Calculations on CaPtO3 (Pnma) with HSE06 yield a theoretical band gap of 2.19 eV.
Calculations on NbMo2Te6 (C2/m) with HSE06 yield a theoretical band gap of 0.00 eV.
Calculations on C24H23NO5S (P1) with r2SCAN+rVV10 yield a theoretical band gap of 2.32 eV.
With HSE06, we obtain for NiZnSi (P4/nmm) a theoretical band gap of 0.00 eV.
Calculations on Ag2BiGeSe4 (Pmn21) with HSE06 yield a theoretical band gap of 0.00 eV.
With HSE06, we obtain for C12H16CuN2O8 (P-1) a theoretical band gap of 4.31 eV.
Calculations on Sr8Sb5Br (I-4) with HSE06 yield a theoretical band gap of 1.57 eV.
Calculations on Y5Os2O12 (C2/m) with HSE06 yield a theoretical band gap of 1.42 eV.
With HSE06, we obtain for SrCaMnO4 (I4mm) a theoretical band gap of 2.45 eV.
With HSE06, we obtain for Cs2TlFeO4 (I-4) a theoretical band gap of 2.80 eV.
With HSE06, we obtain for Rb4CuAuAs2 (C2/m) a theoretical band gap of 1.73 eV.
Calculations on Cs4HgSb2 (R-3m) with HSE06 yield a theoretical band gap of 1.43 eV.
Calculations on BaMoCl6 (R-3) with HSE06 yield a theoretical band gap of 1.26 eV.
With GW (G0W0 from r2SCAN), we obtain for SrZrN2 (R-3m) a theoretical band gap of 1.16 eV.
Calculations on Mg3HgBr8 (R-3m) with HSE06 yield a theoretical band gap of 2.84 eV.
Calculations on Mg14FeBi (P-6m2) with r²SCAN yield a theoretical band gap of 0.00 eV.
Calculations on Rb2NaRuF6 (Fm-3m) with HSE06 yield a theoretical band gap of 2.70 eV.
With HSE06, we obtain for C7H18Br2N4OPdS (P-1) a theoretical band gap of 4.16 eV.
With r²SCAN, we obtain for Th5Sn3 (P63/mcm) a theoretical band gap of 0.00 eV.
With HSE06, we obtain for NaRu(CO3)2 (R-3) a theoretical band gap of 2.47 eV.
Calculations on Fe3PdP8 (P2/m) with HSE06 yield a theoretical band gap of 0.00 eV.
With HSE06, we obtain for Ag2InF6 (P42/mnm) a theoretical band gap of 0.00 eV.
Calculations on Ba3Mo2O6N2 (R-3m) with HSE06 yield a theoretical band gap of 4.35 eV.
With HSE06, we obtain for Ba3SiSe5 (Pnma) a theoretical band gap of 3.10 eV. Experimentally, it has a band gap of 2.58 eV (orthorhombic).
With r2SCAN+rVV10, we obtain for Cs2TiI4F2 (C2/m) a theoretical band gap of 0.96 eV.
With r²SCAN, we obtain for SrPd2F8 (C2/m) a theoretical band gap of 1.47 eV.
With HSE06, we obtain for Rb4LaCe3S8 (R-3m) a theoretical band gap of 3.00 eV.
With HSE06, we obtain for C28H38Cl2Cu2N2P2PtS2 (P-1) a theoretical band gap of 3.33 eV.
With r²SCAN, we obtain for NaCaPO4 (Cmcm) a theoretical band gap of 5.57 eV.
Calculations on La3Pt2Sn7 (Cmmm) with r²SCAN yield a theoretical band gap of 0.00 eV.
Calculations on ZrSn2O6 (P-31m) with HSE06 yield a theoretical band gap of 5.02 eV.
Calculations on Cd3PI2Cl (Pm) with HSE06 yield a theoretical band gap of 2.14 eV.